Calculated properties

GGA-PBE predicts that HfCoAs (Pnma) has a net moment of 0.00 μB per atom.
PBEsol+D3(BJ) gives ordered In0.5Ga0.5Sb (P3m1) a lowest optical phonon at the zone centre (negative if imaginary) of 28.13 cm⁻¹.
rev-vdW-DF2 predicts that As2CoAlO6 (Pmm2) has a mean electron mass of 0.33 electron masses.
GGA-PBE predicts that CaNbAsO6 (P312) has a bulk modulus of 104 GPa.
PBE+D3(BJ) predicts that ordered In0.375Ga0.625Te0.375Se0.625 (P3m1) (under biaxial strain of +3% in the (0001) plane, other dimensions fixed) has an energy relative to the unstrained cell of 12.12 meV/atom and a mean in-plane stress, positive in tension of 2.301 GPa.
GGA-PBEsol predicts that PtAu (P-6m2) has a bulk modulus of 231 GPa.
WC predicts that BiO2 (bismuth dioxide) (P42/mnm) (rutile-type starting structure) (remark: doubtful: it includes the strain energy of another functional's geometry) has an energy of formation of -1.00 eV per atom.
MACE-MPA-0 (machine-learned potential) gives NaFeNb2O6 (P4/mmm) a lowest optical phonon at the zone centre (negative if imaginary) of -168.6 cm⁻¹.
GGA-PBEsol gives Mo6C5 (C2/m) (+3% uniaxial strain along [100]) a volume of 11.2 Å³ per atom.
HSE06@PBE predicts that ordered Mg0.25Cd0.5Zn0.25Te (I-4) (under biaxial strain of +1% in the (001) plane) has a calculated smallest direct gap of 1.733 eV.
GGA-PBEsol predicts that Cr2GaC MAX phase (P63/mmc) (-1.5% uniaxial strain along [1-100]) has a density of states within about 0.2 eV of the Fermi level of 0.800 states/eV per atom, an energy relative to the unstrained cell of 2.430 meV/atom and a uniaxial stress, positive in tension of -4.671 GPa.
r2SCAN+rVV10 predicts that demicheleite-(I) (bismuth sulfoiodide) (-1.5% uniaxial strain parallel to [100]) has a hole mass (harmonic mean over directions) of 1.374 m_e, an energy relative to the unstrained cell of 0.764 meV/atom and a uniaxial stress, positive in tension of -0.480 GPa.
GGA-PBE gives TiTaCN (R3m) a density of states within about 0.2 eV of the Fermi level of 0.321 states/eV per atom and a mean Fermi velocity of 6.965 10⁵ m/s.
GGA-PBE predicts that Sr3SiSe (P3m1) has a density of 3.462 g/cm³, a mean distance to the nearest neighbour of 3.121 Å, a lattice constant a of 4.973 Å, a lattice constant c of 8.284 Å and a mean distance from the Si site to its 6 nearest neighbours of 3.164 Å.
MACE-MPA-0 (machine-learned potential) gives Ir4Mn3Al (Im-3m) a lowest optical phonon at the zone centre (negative if imaginary) of 84.69 cm⁻¹.
LDA predicts that CoNi4Si10 (R-3m) (under biaxial strain of +1.2% in the (0001) plane) has a strain normal to the (0001) plane of -0.718 %.
GGA-PBEsol predicts that ordered Ga0.5Al0.5N (P3m1) (-0.5% uniaxial strain parallel to [1-100]) has an energy relative to the unstrained cell of 0.275 meV/atom and a uniaxial stress, positive in tension of -1.520 GPa.
PBE+D3(BJ) gives CdMgBr2I2 (Pmm2) a shear modulus (Hill average) of 5.71 GPa, a Young's modulus (Hill average) of 15.05 GPa and a Poisson's ratio (Hill average) of 0.318.
GGA-PBEsol predicts that AgZn2GaO4 (P2/m) (-1.2% uniaxial strain parallel to [001]) has a volume of 11.2 Å³ per atom.
GGA-PBEsol gives Pt4Ni4Ge3Si5 (Pm) (+2.4% uniaxial strain along [010]) a lattice constant a of 5.360 Å, a lattice constant b of 3.584 Å, a lattice constant c of 11.62 Å, a density of 10.22 g/cm³, a mean distance to the nearest neighbour of 2.358 Å and a shortest distance from Ni to its first shell of neighbours of 2.295 Å.
PET-OMat-S (machine-learned potential) gives Pd2AuIn2 (P3m1) an elastic constant C44 of 14.85 GPa.
SCAN predicts that AgAsS2 (R-3m) (remark: doubtful) has a mean electron mass of 0.24 electron masses.
GGA-PBEsol gives an isolated sheet of Sb2Te3 (antimony telluride) (under an in-plane biaxial strain of +3%) an energy relative to the unstrained cell of 12.86 meV/atom and a mean in-plane stress, positive in tension of 2.109 N/m.
r²SCAN gives an isolated sheet of Pb3GeSe4 (remark: doubtful) an ionization potential of 3.97 eV.